Simulation summary

When Ti at the Σ5 (210)[001] symmetric tilt grain boundary in fcc Rh (substituting for Rh 1.2 Å from the boundary plane, one solute atom per 0.81 nm²) is calculated with DFT (r2SCAN) (remark: this method missed its lab check), the solute binding energy relative to a substitutional site in bulk Rh, negative if bound is -0.05 eV.
We ran RPBE//rev-vdW-DF2 on the dissociation of adsorbed SiH4 into adsorbed SiH3 and H on (CH3)3CN-precovered Mo(110) (2.9 (CH3)3CN per nm²) (A = 1.75 nm²) (remark: an adsorbed state may be short-lived) and found that its reverse activation barrier from the separately adsorbed products is 0.72 eV.
We ran DFT (r2SCAN) on a C vacancy near the interface of SiO2 on 4H-SiC(11-20) (at a depth of 3.8 Å in the 4H-SiC from interface 2, site bound to 4 Si) (remark: one site in one model; includes a wider rearrangement of the stack; the same calculation in HSE06 missed its lab check) and found that its thermodynamic charge-state transition energy (+2/0) measured from the valence band top of 4H-SiC is 0.87 eV.
When the gas-phase reaction Mo(NMe2)5 → Mo(NMe2)4 + NMe2 is calculated with PBE0-D3(BJ), the d(Mo-N) to the leaving ligand in the reactant is 2.013 Å, the Wiberg-Mayer bond order to the leaving group (total) is 0.86, the relaxed force constant of the bond that breaks is 257 N/m, the q_Bader(LG), reactant (LG = leaving group) is -0.47 e and the electronic bond dissociation energy without fragment relaxation is 308 kJ mol⁻¹.
We ran ωB97X-D3(BJ) on the gas-phase protolysis MoCp(CO)2(NO) + HCl → MoCl(CO)2(NO) + CpH and found that its entropy of activation at 298 K and 1 bar (singlet pathway, from separated reactants) is -153.4 J/(mol K) and its vibrational zero-point component of Δ‡H on the singlet PES referenced to the separated reactants is -2.9 kJ mol⁻¹.
When the dissociation of adsorbed CH3C(C)CH3 into adsorbed CH3C(C)CH2 and H on Ru(10-15) is calculated with rev-vdW-DF2 (remark: not checked against measurements), the ΔE_rxn (species adsorbed separately) is -0.68 eV.
We ran r²SCAN+rVV10//rev-vdW-DF2 on the surface reaction C2H4* + O* ⟶ CH2CH* + OH* on the Cu(111) slab (remark: not checked against measurements) and found that its ΔE_rxn (species adsorbed separately) is -0.02 eV.
We ran CCSD(T)//ωB97X-D3(BJ) on dissociative electron attachment to gas-phase La(NH2) giving La⁻ + NH2 (remark: not checked against measurements; an atom's spin-orbit lowering may be too small) and found that its minimum energy thermochemically required for the reaction at 0 K is 3.68 eV.
We ran r²SCAN+rVV10 on the reaction Si-O + HF → Si-F + H-O of one molecule with one Si-O bond in Zn2SiO4 glass (one typical bond, r(Si–O) = 1.65 Å, CN(attacked Si) = 4 O, CN(leaving O) = 1 Si + 2 Zn, θ at O = 117°, 134° relative to the bond) (remark: barely checked against measurements; a learned potential made the glass; other bonds change too; probably about 0.2 eV too low, to judge by coupled cluster on molecules; the search is unsure in glasses with a metal; the highest of 3 saddles) and found that its energy of the activated complex relative to the free gas and the bare glass is 0.76 eV.
We ran DFT (r2SCAN) on an O atom (bonded to 1 In, 1 Ga and 2 Zn; 2.82 Å from the defect) (the lower in coupling of 2 such) at an O vacancy holding one H (charge -1; as H on metal; the missing O was bonded to 1 In, 1 Ga and 2 Zn; nearest metals Ga at 1.2 Å, Ga at 1.7 Å, Ga at 2.8 Å, Zn at 3.0 Å and In at 3.3 Å) in a-InGaZnO4 (cooling rate 3 K/ps) (remark: such values missed their lab check; a learned potential made the glass; it may ionize in a larger cell; metals trap two of the electrons, and in HSE06 such forms are almost never as stable as charge +1; the sign means little, as η is near 1) and found that its nuclear quadrupole coupling constant C_Q of ¹⁷O is -1.35 MHz and its EFG asymmetry parameter η is 1.
We ran optB88-vdW on rev-vdW-DF2 geometries on an ordered monolayer of the phosphonic acid C6H7O3P (R-PO(OH)2 → RPO3H* + ½ H2, R = phenyl) on clean tungsten (110) surface (2-molecule cell, 4.04 molecules/nm²) (remark: this kind of calculation missed its lab check; such changes were mostly too negative; noisy by about 0.05 eV) and found that its overlayer-induced change in work function ΔW is -2.97 eV.
When an O atom (bonded to 1 In and 3 Zn; 3.66 Å from the defect) at an O vacancy holding two H (charge +2; as one H on metal and a hydroxyl; the missing O was bonded to 3 In and 1 Zn; nearest metals Zn at 1.9 Å, In at 2.0 Å, In at 2.3 Å, In at 2.9 Å and Zn at 3.7 Å) in amorphous oxide with a metal composition of In:Ga:Zn = 1:1:2 is calculated with LAK on r²SCAN geometries (remark: such values missed their lab check; a learned potential made the glass), the nuclear quadrupole coupling constant C_Q of ¹⁷O is 1.80 MHz.
When the gas-phase reaction TaCl4(NEtMe) → TaCl4 + NEtMe is calculated with a collision-limit estimate on CCSD(T)//PBE0-D3(BJ) (remark: not checked against measurements), the upper bound on log10(k∞/s⁻¹) at 200 °C is -15.6, the upper bound on log10(k∞/s⁻¹) at 300 °C is -9.5 and the upper bound on log10(k∞/s⁻¹) at 400 °C is -5.2.
We ran PBEsol on HSE06 geometries on Cl on C's site next to a vacancy of Si in 4H-SiC [P63mc] (4H polytype, charge +2, spin 3/2, on the hexagonal site of Si and the quasi-cubic site of C, about Cs symmetry, nucleus: Si with 4 C at 1.84 to 1.90 Å, 1.84 Å from the atom with the most spin) (remark: a state with opposed spins is lower; the ground state is unsure; the isotropic part lacks core polarization) and found that its isotropic part of the ²⁹Si hyperfine tensor is 8.83 MHz and its b(²⁹Si) (A∥ = a + 2b) is 0.14 MHz.
When the gas-phase reaction SiH3(GeH3) → SiH2 + GeH4 is calculated with transition-state theory on ωB97M(2)//ωB97M-V (remark: not checked against measurements; the saddle lies below the separated products), the log10 of the high-pressure-limit rate constant in s⁻¹ at 200 °C is -9.5, the log10 of the high-pressure-limit rate constant in s⁻¹ at 300 °C is -5.5 and the log10 of the high-pressure-limit rate constant in s⁻¹ at 400 °C is -2.7.
When a pair made of substitutional nitrogen on the arsenic site and a gallium monovacancy (N_{As}–V_{Ga}) in ZB gallium arsenide (charge -1, spin 1, about Cs symmetry, nucleus: As with 3 Ga at 2.44 to 2.47 Å, 3.61 Å from the atom with the most spin) is calculated with hybrid DFT (HSE06) (remark: the isotropic part lacks core polarization; in a test radical the isotropic part was over 25% off the all-electron value), the ⁷⁵As isotropic hyperfine coupling constant a_iso is 271 MHz and the axial component T of the As-75 hyperfine tensor (A∥ = a_iso + 2T) is 45.6 MHz.
When the ligand transfer O* + MoF6 → O-MoF5* + F*, which hands F to a top Ga atom (originally bonded to 3 O) on bare β-Ga2O3(010) (1.37 nm² cell) is calculated with transition-state theory on rev-vdW-DF2//r²SCAN+rVV10 (remark: not checked against measurements; a surface atom is also pulled from its site; the surface is metastable, as it has a lower form), the lg(k/s⁻¹) at 150 °C, reactant already adsorbed is 5.7, the lg(k/s⁻¹) at 250 °C, reactant already adsorbed is 7.0 and the lg(k/s⁻¹) at 350 °C, reactant already adsorbed is 7.9.
We ran PBE0-D3(BJ)//ωB97X-D3(BJ) on the gas-phase dissociation MgCl(NHMe) → MgCl + NHMe (remark: not checked against measurements) and found that its BDE(0 K) is 2.90 eV.
When the transition state of the gas-phase protolysis CoCp(CO)2 + CH3OH → Co(CH3O)(CO)2 + CpH (triplet path) is calculated with ωB97X-D3(BJ), the magnitude of the imaginary vibrational frequency is 509 cm⁻¹, the q_Hirshfeld (first reactant fragment) is 0.20 e and the N_α − N_β on the first reactant fragment is 1.94.
We ran optB88-vdW//rev-vdW-DF2 on CH3C(CH2)NH/NiSi(111) with mixed Ni/Si termination (remark: the same calculation in rev-vdW-DF2 missed its lab check) and found that its E_f [CH4(g)/NH3(g)/H2(g) reference] is 1.16 eV.
When zirconium on a rhodium site at an antiphase domain boundary lying on (110) in rhodium aluminide [Pm-3m] (shift vector 1/2[1-11], laterally offset from the ideal fault structure) is calculated with PBEsol on r²SCAN geometries (remark: not checked against measurements), the segregation energy at the site closest to the fault plane (negative = bound) is -1.345 eV.
When Y_Ta in a-TaN (averaged over the different sites) is calculated with PBEsol on r²SCAN geometries (remark: not checked against measurements; a learned potential made the glass; some hops don't start from their lowest state; sites were chosen for an easy hop of the host's atom), the binding energy with an adjacent tantalum vacancy, positive when binding is favorable is 0.81 eV.
We ran CCSD(T)//ωB97X-D3(BJ) on the appearance of Y⁺ from gas-phase YF under electron impact (co-products: F + 2 e⁻) (remark: not checked against measurements; a ground state's spin is unsure) and found that its minimum energy thermochemically required for the reaction at 0 K is 13.11 eV.
When a Si atom (in C2H8NOSi; bonded to H, O and N, and to O of the surface) of the adsorbed product of the step O-SiH(NMe2)2* + H2O → O-SiH(NMe2)(OH)* + HNMe2 (earlier: SiH(NMe2)3 binds at O-H and loses NMe2 as HNMe2) on a-SiO2 (4.1 OH/nm²) (adsorption density 0.69 nm⁻²) is calculated with HSE06 ΔSCF on r²SCAN+rVV10 geometries (remark: not checked against measurements; one small patch, and a learned potential made the glass; the surface is metastable, as it has a lower form; the product may have lower forms), the core-level Si 2p3/2 binding-energy shift (relative to Si bonded to H and 3 N in gaseous SiH(NMe2)3) is 1.36 eV.